At the HSE06 ΔSCF on r2SCAN+rVV10 geometries level, a C atom (bonded to 2 H and 2 C; one of 2 alike) of intact adsorbed butanal on hydroxylated anatase TiO2(001), with 4.7 terminal OH per nm² (coverage 0.78 per nm²) (remark: not checked against measurements; the real surface's full reconstruction is left out; at best metastable, as a reacted form is lower; a bond of the surface opens) shows a core-level C 1s binding-energy shift (relative to C bonded to 2 H and 2 C in gaseous butanal, a mean over 2 such atoms) of -0.36 eV.
At the DFT-r2SCAN level, the sulfur-carbon pair (S(C)–Cᵢ) in 4H-carborundum (hexagonal C site, spin moment 0 μB in charge state +2 and 1 μB in charge state +1) (remark: it has rearranged away from the named sites; the pair isn't bound at some charges; such energies were too low in their lab check) shows a classical (Franck-Condon) emission energy for radiative electron capture at charge +2 of 1.21 eV and a vertical photoionisation energy for hole release from charge state +2 of 1.39 eV.
At the ωB97M-V//ωB97X-D3(BJ) level, gaseous Mo(SiH3O)(SiH3)Cl3 shows a spin multiplicity of the ground state of 2.
According to r2SCAN+rVV10, a loss peak (mostly the O-H stretch of hydrogen-bonded OH bonded to Ga and In; the lower in wavenumber of 2 such) in the infrared difference spectrum (after less before, reacting groups only, field normal to the surface, 20 cm-1 line width) of the step O-SiH2(NEt2)* + H2O → O-SiH2(OH)* + HNEt2 (earlier: SiH2(NEt2)2 binds at O-H and loses NEt2 as HNEt2) on OH-terminated amorphous InGaZnO₄ (6.9 OH nm⁻²) (simulation cell of 1.2 nm²) (remark: not checked against measurements; one small patch, and a learned potential made the glass; the product may have lower forms) has an equivalent single-line IR intensity of the bleach (peak-height basis, per cell) of 230 km/mol.
At the r2SCAN+rVV10 level, the band of the antisymmetric N-C stretch of CH3 bonded to N (one mode per cell) at the reacting site after the step N-H* + SiMe3(NMe2) → N-SiMe2(NMe2)* + CH4 on β-Si₃N₄(0001) with NH₂ and NH coverages of 6.0 and 6.0 nm⁻² (simulation cell of 1.5 nm²) (remark: the product may have lower forms) shows a mean length of the bonds involved in the stretch of 1.453 Å and a Cartesian harmonic force constant k coupling the two atoms along their bond of 20.5 eV/Å².
According to TASK, an N vacancy with added F near the interface of HfO2 on GaN(0001) (1.5 Å into the GaN from interface 1, the Ga face, (0001), of GaN against HfO2) (remark: one site in one model; a metastable level in HSE06; includes a wider rearrangement of the stack; its depth differs with its charge; the same calculation in HSE06 missed its lab check) has a (+1/0) charge transition level above the VBM of GaN of 1.84 eV.
According to r2SCAN on r2SCAN+rVV10 geometries, the reaction Si-O + HBr → Si-Br + H-O of one molecule with one Si-O bond in BPSG (Si₂₈B₆P₄O₇₅ model, Si:B:P = 14:3:2) (at a typical Si–O–Si linkage of 142°, breaking bond 1.62 Å, target Si bonded to 4 O, leaving O to 2 Si) (remark: the same calculation in r2SCAN+rVV10 missed its lab check on reaction energies; the glass is a bond-switching model; the attacked bond doesn't fully break) has a product-state energy with the free molecule plus empty glass as the zero of energy (negative = more stable) of 1.69 eV.
According to HSE06 on r2SCAN geometries, Zn₂SnO₄ (P₄₁₂₂) with 25% Ti substitution for Sn (3.1×10²¹ cm⁻³) (neutral dopants in a periodic supercell, undoped r2SCAN lattice parameters, without SOC) (remark: not checked against measurements) has a VBM energy of the doped crystal relative to the pristine VBM, after alignment at the host cores of 0.025 eV, a Bloch spectral weight of the VB edge of 96 %, a Ti character of the VBM of 0.4 %, a host-core-aligned shift of the conduction band minimum (CBM) with doping of 0.336 eV, a fraction of spectral weight preserved at the conduction band edge of 91 % and a Ti share of the CB edge of 1.2 %.
According to r2SCAN+rVV10//rev-vdW-DF2, AlH(CH3)2 adsorbed on Al-terminated θ-CuAl2(001) precovered with 9.6 Cl per nm² (1.46 nm² cell) (remark: the same calculation in rev-vdW-DF2 missed its lab check on clean surfaces; the surface itself rearranges; the layer rearranges into a higher form than its reference, and a lower one may exist; the layer has a lower arrangement that the search missed; may include a further rebuilding of the surface) has an E_ad (negative = bound) of -1.36 eV.
At the DFT-HSE06 level, Au on Si's site next to Te on Si's site in diamond cubic Si (space group Fd-3m) (charge 0, spin 1/2, about Cs symmetry, nucleus: Te with 3 Si at 2.56 to 2.57 Å and 1 Au at 2.75 Å, part of the defect, 2.75 Å from the atom with the most spin) (remark: the isotropic part lacks core polarization; in a test radical the isotropic part was over 25% off the all-electron value) shows an isotropic ¹²⁵Te hyperfine coupling a of 71.0 MHz and an anisotropic ¹²⁵Te hyperfine constant b (A∥ = a + 2b) of 2.31 MHz.
At the level of a mean-field microkinetic model on r2SCAN+rVV10//rev-vdW-DF2 (worse than guessing on published processes), thermal ALD of Mo on Mo(110) from Mo(CH2CHCH2)4, then O3, then H2 (doses: 10 Pa for 2 s then 100 Pa for 10 s then 100 Pa for 10 s, with 5 s purges) (remark: this model missed its lab check; the precursor already loosens a ligand as it lands; the model has no sink for the precursor's carbon, so any that stays limits growth; saturation is unsure, as dense layers rebuild the surface) shows a lowest deposition temperature within the ALD window, scanned from 50 to 400 °C of 350 °C.
According to ωB97X-D3(BJ), the first-order saddle point on the gas-phase protolysis pathway from GeCl₃OH + H₂O to GeCl₂(OH)₂ + HCl (on the singlet potential energy surface) has a r_Ge–Cl (breaking bond) of 2.74 Å, an order of the breaking germanium-chlorine bond from Mayer analysis of 0.42, a r_H–O (breaking bond) of 1.08 Å, an order of the breaking hydrogen-oxygen bond from Mayer analysis of 0.64, a r(Ge–O) for the bond being formed of 1.90 Å and a Mayer bond order of the forming Ge-O bond of 0.71.
According to LAK on r2SCAN+rVV10 geometries, Cl-substituted 2H-WSe₂ (P63/mmc, 1.56% of Se replaced, N_Cl = 5.0×10²⁰ cm⁻³) (periodically doped bulk layered solid, neutral dopants, cell held at the pristine r2SCAN+rVV10 size and shape, no spin-orbit interaction) (remark: not checked against measurements) has a Fermi level position above the conduction band edge of the undoped host in the rigid-band approximation (RBA) at the same electron count of 0.133 eV and a D(E_F) for rigid bands of the pure host at matched electron density of 6e+21 per eV per cm³.
According to LAK ΔSCF on r2SCAN geometries, an O atom (of a hydroxyl; neighbours Ga at 1.90 Å (which has 4 O), Zn at 2.19 Å (4 O), Zn at 2.41 Å (4 O); H at 0.991 Å; 0.99 Å from the defect) at interstitial H (charge +1; as a hydroxyl; nearest metals Zn at 2.4 Å, Ga at 2.5 Å, Zn at 2.6 Å, Zn at 2.6 Å and Zn at 2.8 Å) in amorphous ternary oxide containing gallium and zinc in a mole ratio of 1 to 5 (remark: a learned potential made the glass; includes a lasting rearrangement of the glass; without the cell's charged background, about 0.2 eV higher per unit of positive charge) has a XPS chemical shift ΔE_b of the O 1s level relative to its mean in the defect-free film of 1.93 eV.
According to r2SCAN+rVV10, the band of the O-H stretch of hydrogen-bonded OH bonded to two Al (the lower in wavenumber of 2 such; one mode per cell) at the reacting site after the step O-H* + SiPh(OMe)3 → O-SiPh(OMe)2* + MeOH on hydroxylated α-Al2O3(0001), with 15.3 bridging OH per nm² (1.4 nm² cell) (remark: the product may have lower forms) has a mean length of the bonds involved in the stretch of 0.968 Å, a Cartesian harmonic force constant k coupling the two atoms along their bond of 44.6 eV/Å² and a hydrogen-bonded H···O separation of 1.77 Å.
According to r2SCAN+rVV10, Mn diffusion along the coincidence interface of Cu(111) with two sheets of graphene (12:13 surface unit cell match, twist angle 16.1°, graphene strain -1.5% and -1.5%) (remark: the same calculation in r2SCAN missed its lab check; an idealized interface) has a total activation energy for diffusion along [1̄01] of 1.23 eV, a total activation energy for diffusion along [12̄1] of 1.23 eV, an activation energy difference relative to bulk diffusion, along the easiest direction of -0.79 eV and a lowest grain-boundary diffusion activation energy relative to bulk, including the segregation energy of -0.86 eV.
According to r2SCAN on HSE06 geometries, the lithium-nitrogen pair (Li(Ga)–N(O)) in beta-gallia (space group C2/m) (charge +1, spin 1, on the Ga site with 4 O at a mean 1.84 Å and the O site with 3 Ga at a mean 1.91 Å, about C1 symmetry, nucleus: N with 1 O at 1.27 Å, 1 Ga at 2.20 Å and 1 Li at 2.36 Å, part of the defect and with the most spin) has a ¹⁴N nuclear quadrupole coupling constant of 2.27 MHz and a spin-up minus spin-down electron count in the atom's Voronoi cell of 1.375 electrons.
According to LC-ωPBE-D3(BJ)/SMD//B3LYP-D4, HF-induced Ti–N bond rupture in the oxidized titanium nitride surface model Ti(OH)₃-NHTi(OH)₃ under aqueous conditions (plus 3 explicit H2O, etchant conc. 1 M, route beginning with attachment of the incoming group to the metal) (remark: this method missed its lab check; no saddle was found, so a constrained structure stands in for it; includes the metal's uptake of water; the metal may hold too few waters; forms with a further bridge, which can be much lower, were left out) has a ΔG(isolated reactants → transition state 2) for cleavage of the Ti–N bond at 25 °C of -38.3 kJ mol⁻¹.
According to DFT-r2SCAN, a Zn atom (bonded to 4 O; 3.98 Å from the defect) at interstitial H (charge -1; as H on metal; nearest metals Zn at 1.6 Å, Zn at 1.7 Å, In at 2.8 Å, Zn at 2.8 Å and Zn at 3.3 Å) in amorphous In-Zn oxide (In:Zn = 1:2) (remark: not checked against measurements; a learned potential made the glass; usually not the lowest form at this charge; without the cell's charged background, about 0.2 eV higher per unit of positive charge; with the core hole its sign may differ) has an initial-state contribution to the Zn 1s binding energy shift from the average over Zn atoms in the defect-free film of 0.07 eV and a Zn 1s binding energy shift in the initial-state approximation, relative to the same atom without the defect of -0.02 eV.
At the r2SCAN+rVV10 level, a bilayer of GaSe-type Ga2SSe (S-Ga-Ga-Se from the bottom) on PtSe2 sliding from AbC AccA to AbC BaaB stacking (bottom-up stacking notation, uppercase anions, strained into a commensurate 1×1 cell) (remark: not checked against measurements) shows an interlayer binding energy (in AbC BaaB stacking) of 16.55 meV/Å², a ΔE_slide out of AbC BaaB stacking of 18.82 meV per unit cell, a sliding barrier per area (out of AbC BaaB stacking) of 1.609 meV/Å² and a sliding energy barrier per cell from AbC AccA stacking of 14.96 meV per unit cell.
According to ωB97X-D3(BJ), the protolytic elimination of HF from Pt(NH₂)₃F₃ + NH₃ to form Pt(NH₂)₄F₂ in the gas phase (remark: spin-contaminated) has a length of the reacting Pt–F bond in the first reactant of 1.95 Å, a Mayer's bond order for the reacting platinum-fluorine bond in the first-listed reactant of 0.66 and a Hirshfeld partial charge on the Pt atom of the first reactant of 0.78 e.
According to BEEF-vdW on rev-vdW-DF2 geometries, an ordered monolayer of the thiol C11H22S (R-SH → RS* + ½ H2, R = undec-10-enyl) on bare Cu(100) (5.26 molecules per nm², 2 per cell) (remark: not checked against measurements; without the metal adatoms that real thiolates bind) has an average reaction energy per adsorbate (uncoated surface and gas as reference, negative = favourable) of -1.56 eV.
According to PBEsol on r2SCAN geometries, Ga migration by the vacancy mechanism in TiTaN2 (space group I41/amd) (an ordered alloy, on N's site, paired with a vacancy of N) (remark: the same calculation in r2SCAN missed its lab check) has an E_a for diffusion at constant c_v of 2.06 eV.
At the optB88-vdW//rev-vdW-DF2 level, *Mo(NH₂)(PF₃) → *Mo(PF₃) + *NH₂ on β-Mo₂N(001) (Mo/N-terminated) (remark: this method puts whole depositions too far uphill) shows a ΔE_rxn (species adsorbed separately) of 0.54 eV.